{"compound": "copper", "space_group": "No. 225", "system": "Ti-P pair (Ti on Cu's site and P on Cu's site), 108-site cell, d_pair = 3.57 Å, site-to-site distance 3.57 Å, 4 host neighbors in common", "method": "PBEsol on rescaled r2SCAN geometries", "remark": "the same calculation in r2SCAN missed its lab check on indium's pairs in Cu and Ag", "binding energy of the complex (positive if association is favoured) [eV]": -0.087}